DFT results

| Compound | Symmetry | System | Method | Result |
|---|---|---|---|---|
| CNTiV | #160 | - | GFN1-xTB (tight binding) | mean atomic volume 8.7 Å³/atom |
| cesium bismuthide | #225 | at 2 gigapascals | r2SCAN+SOC | mean atomic volume 44.7 Å³/atom |
| InN₄Sc₂Y | #119 | - | PET-OMat-S+D3(BJ) (machine-learned potential) | mean atomic volume 12.4 Å³/atom |
| ordered Sc₀.₇₅Al₀.₂₅N | #12 | -2.4% biaxial strain in (001), no Poisson relaxation | r²SCAN | lowest zone-center optical phonon frequency (negative if imaginary) 206.4 cm-1 |
| Fe₂Ir₄MnNi₅ | #47 | - | PET-OMat-S (machine-learned potential) | arithmetic mean of the Voigt and Reuss shear moduli 109.1 GPa; Young's modulus (Voigt–Reuss–Hill average) 273.0 GPa; Poisson's ratio νH in the Hill approximation 0.251; longitudinal wave speed cL in a polycrystal 4.896 km/s; transverse sound velocity vt of the polycrystalline aggregate 2.823 km/s; Debye temperature from elastic constants 403.0 K |
| CoF2 | P42/mnm | -1.2% biaxial strain in the (001) plane | GGA-PBE | calculated smallest valence-to-conduction band gap at the same k-point 0.638 eV |
| InNbO4 | Pmn21 | on the lattice of BiNbO4 | GGA-PBE | average nearest-neighbor distance ⟨dNN⟩ 1.938 Å; average distance from the In site to its 5 nearest neighbors 2.126 Å |
| Hf₂Na₂O₅ | #123 | - | DFT-LDA | formation energy -3.20 eV/atom |